{"compound": "dmpd adsorbed on Ru(10-15)", "system": "dmpd: 2,4-dimethylpentadienyl", "method": "rev-vdW-DF2", "remark": "this method missed its lab check", "energy of formation from CH4(g) and H2(g) [eV]": 3.17}
{"compound": "Ir(cyclo[C(CHCH3)CHCHCHCH])(cod) adsorbed on Ir(111)", "system": "cod: 1,5-cyclooctadiene", "method": "RPBE//rev-vdW-DF2", "remark": "the same calculation in rev-vdW-DF2 missed its lab check", "formation energy E_f with respect to solid iridium and gaseous CH4 and H2 [eV]": 17.09}
{"compound": "an O vacancy near the interface of amorphous Al2O3 on amorphous InGaZnO4", "system": "6.6 Å into the amorphous InGaZnO4 from interface 2, at a site bonded to 2 Ga + 1 In + 1 Zn, Fermi level at the VBM of amorphous InGaZnO4, against O2 molecules", "method": "r2SCAN", "remark": "one site in one model; a lower structure may be missing; not checked against measurements", "defect formation energy in charge state +2 [eV]": -0.03}
{"compound": "N_O in amorphous In-Zn oxide (In:Zn = 1:1)", "system": "O site initially coordinated by four In (2.10, 2.14, 2.17, 2.18 Å), Fermi level at the CBM, chemical potentials from ½N2 and ½O2", "method": "r2SCAN", "remark": "a learned potential made the glass; not checked against measurements, and a related check on crystals missed; one site in one model", "formation energy in charge state +1 [eV]": 4.87, "formation energy in charge state -1 [eV]": 4.35}
{"compound": "atomic Si adsorbed on Si-terminated PtSi(011) (axes b < a < c)", "method": "optB88-vdW//rev-vdW-DF2", "remark": "the same calculation in rev-vdW-DF2 missed its lab check", "energy of formation from SiH4(g) and H2(g) [eV]": 0.16}
{"compound": "a-InGaZnO4 with interstitial Cl", "system": "at a site where it rests at charge -1 as a chloride ion, with Cl bonded to In at 2.47 Å, In at 2.68 Å, Zn at 2.70 Å, In at 2.82 Å, Fermi level at the conduction band minimum, against ½Cl2", "method": "HSE06 (relaxed in HSE06)", "remark": "a learned potential made the glass; not checked against measurements; one site in one model", "formation energy in charge state -1 [eV]": -0.58}
{"compound": "Rh(CH3C(O)CC(CH3)O) fragment adsorbed on the (110) surface of RhAl terminated by both aluminum and rhodium", "method": "optB88-vdW//rev-vdW-DF2", "remark": "the same calculation in rev-vdW-DF2 missed its lab check", "E_f (vs. Rh(s), CH4(g), H2O(g), H2(g)) [eV]": 5.02}
{"compound": "interstitial O in a non-crystalline In-Ga-Zn mixed oxide (In:Ga:Zn = 2:1:1 by moles of metal)", "system": "at a site where it rests at charge 0 as a peroxide ion, with O bonded to Ga at 1.87 Å, In at 2.22 Å, and O bonded to Zn at 2.12 Å, In at 2.13 Å, In at 2.50 Å, Fermi level at the conduction band minimum, against ½O2", "method": "DD-PBE0", "remark": "a learned potential made the glass; not checked against measurements, and a related check on crystals missed; a single hole may be bound too weakly; one site in one model; includes a lasting rearrangement of the glass", "formation energy in charge state -1 [eV]": 0.23}
{"compound": "Cl_O in amorphous In-Zn oxide (In:Zn = 1:3)", "system": "mean over sites, EF = E_CBM, vs. ½Cl2 and ½O2", "method": "r2SCAN", "remark": "a learned potential made the glass; not checked against measurements; the sites that gave a value needn't be typical; some sites trap no further electrons; some of its traps are shallow in r2SCAN, and may ionise in a larger cell", "formation energy in charge state -1 [eV]": 4.14}
{"compound": "interstitial N2 in amorphous In-Zn-O (In:Zn = 5:1)", "system": "site next to a void, relaxing at q = 0 to an N2 molecule with no N–metal bonds, Fermi level at the CBM, referenced to gas-phase N2", "method": "HSE06 (relaxed in HSE06)", "remark": "a learned potential made the glass; not checked against measurements; without dispersion; one site in one model", "formation energy in charge state 0 [eV]": 0.76}
{"compound": "Mo(C6H6)(CO)/Mo(110)", "method": "RPBE//rev-vdW-DF2", "remark": "the same calculation in rev-vdW-DF2 missed its lab check; close to its periodic image, so may depend on the cell's size", "E_f (vs. Mo(s), CH4(g), H2O(g), H2(g)) [eV]": 7.97}
{"compound": "missing nitrogen atom near the interface of Al0.25Ga0.75N coherently grown on GaN(0001)", "system": "1.6 Å into the Al0.25Ga0.75N from interface 2, the N face, (000-1), of GaN against Al0.25Ga0.75N, at a site bonded to 1 Al + 3 Ga, Fermi level at the VBM of GaN, against N2 molecules", "method": "r2SCAN", "remark": "one site in one model; not checked against measurements", "defect formation energy in charge state +3 [eV]": 2.50, "defect formation energy in charge state +2 [eV]": 2.40, "defect formation energy in charge state +1 [eV]": 2.27, "defect formation energy in charge state 0 [eV]": 4.74, "defect formation energy in charge state -1 [eV]": 7.46}
{"compound": "Rh(CH2CHCH2) adsorbed on Rh(111)", "method": "RPBE//rev-vdW-DF2", "remark": "the same calculation in rev-vdW-DF2 missed its lab check", "formation energy E_f with respect to solid rhodium and gaseous CH4 and H2 [eV]": 3.74}
{"compound": "MoO adsorbate on the mixed molybdenum/nitrogen termination of beta-Mo2N(001)", "method": "optB88-vdW//rev-vdW-DF2", "remark": "the same calculation in rev-vdW-DF2 missed its lab check", "formation energy E_f with respect to solid molybdenum and gaseous H2O and H2 [eV]": 0.19}
{"compound": "F_O in amorphous Ga-Zn oxide (Ga:Zn = 1:1)", "system": "threefold O site in the pristine host with Ga at 1.79 Å and Zn at 1.90 and 1.95 Å, EF = EC, ½F2 and ½O2 as references", "method": "HISS", "remark": "a learned potential made the glass; not checked against measurements; one site in one model; includes a lasting rearrangement of the glass", "formation energy in charge state -1 [eV]": 0.12}
{"compound": "interstitial F in a non-crystalline In-Ga-Zn mixed oxide (In:Ga:Zn = 2:1:2 by moles of metal)", "system": "fluoride site at q = -1, bond lengths F–Zn 2.03 and 2.48 Å, F–In 2.26 Å, EF at the CBM, referenced to ½F2", "method": "HSE06", "remark": "a learned potential made the glass; not checked against measurements; one site in one model", "formation energy in charge state -1 [eV]": -2.86}